First-principles data

ordered In0.25Al0.75P (P3m1); rSCAN (remark: doubtful: it includes the strain energy of another functional's geometry); energy of formation -0.6 eV per atom
Mg2OS (I-42d); PBEsol; energy of formation -2.0 eV per atom
CuGa2AsS2 (I-4m2); SCAN (remark: doubtful: it includes the strain energy of another functional's geometry); energy of formation -0.6 eV per atom
barium tin sulfide (Ba6SnS8) (Fm-3m); PBEsol; energy of formation -1.8 eV per atom
ZrWSe2Te2 (P-6m2); PBEsol (remark: doubtful: it includes the strain energy of another functional's geometry); energy of formation -0.6 eV per atom
lanthanum yttrium oxide (LaYO2) (R-3m); SevenNet-0+D3(BJ) (machine-learned potential); energy of formation -3.0 eV per atom
KBaSrLa3Ca6 (I4mm); HSE06; energy of formation 0.1 eV per atom
intermetallic CaMgPt2Al (I-4m2); optPBE-vdW; energy of formation -1.0 eV per atom
intermetallic MnWPt10 (C2/m); MACE-MPA-0 (machine-learned potential) (remark: not the ground state); energy of formation -0.3 eV per atom
Sc3As2 (R-3m); PET-OMAD-S (machine-learned potential); energy of formation -0.9 eV per atom
Li2YScSeS3 (Pm); vdW-DF-cx; energy of formation -2.0 eV per atom
Ag2HgGeSSe3 (Cm); r²SCAN; energy of formation -0.3 eV per atom
Be2Mg2SeTe3 (P-4m2); r²SCAN; energy of formation -0.8 eV per atom
ZnNiP (F-43m); RPA@r2SCAN; energy of formation -0.1 eV per atom
cesium barium antimonide (CsBaSb) (P4/nmm); optB88-vdW; energy of formation -1.0 eV per atom
rubidium sodium silver sulfide (RbNa2AgS2) (Pnnm); PBEsol; energy of formation -0.8 eV per atom
intermetallic WFe4 (I4/mmm); SCAN (remark: doubtful: it includes the strain energy of another functional's geometry); energy of formation 0.0 eV per atom
RbAuI2 (P63/mmc); PET-OMAD-S (machine-learned potential); energy of formation -0.8 eV per atom
SrCaNCl (R-3m); PBEsol; energy of formation -1.6 eV per atom
rubidium lithium cadmium fluoride (RbLiCdF6) (P312); r2SCAN+SOC; energy of formation -2.1 eV per atom
sodium thallium oxide (NaTlO2) (R3m); r2SCAN+rVV10 (remark: doubtful: it includes the strain energy of another functional's geometry); energy of formation -1.2 eV per atom
Nb4TaCN4 (P-6m2); r2SCAN-L; energy of formation -1.1 eV per atom
intermetallic ZrTi2CuCd2 (I4/mmm); HSE06; energy of formation -0.1 eV per atom
Al5NAsP2Sb (Cm); PBEsol; energy of formation -0.5 eV per atom
Na2HfF6 (P-62m); BLYP; energy of formation -3.5 eV per atom
cadmium mercury zinc selenide (CdHgZnSe3) (P3m1); PET-MAD-S 1.6 (machine-learned potential); energy of formation -0.6 eV per atom
Ga2Al3P3Sb2 (R3m); LDA (remark: doubtful: it includes the strain energy of another functional's geometry); energy of formation -0.3 eV per atom
zirconium titanium lead oxide (ZrTiPbO2) (Cmcm); MACE-MPA-0 (machine-learned potential); energy of formation -2.0 eV per atom
CoRh2Zn (P4/mmm); LDA (remark: doubtful: it includes the strain energy of another functional's geometry); energy of formation -0.1 eV per atom
intermetallic Y2ZrAl6 (P6/mmm); revTPSS; energy of formation -0.5 eV per atom
yttrium hafnium oxide (Y2Hf2O7) (C2/m); r2SCAN+D3(BJ)-ATM; energy of formation -3.8 eV per atom
yttrium silver zirconium sulfide (YAgZrS4) (Imma); PET-OMAD-S+D3(BJ) (machine-learned potential); energy of formation -1.6 eV per atom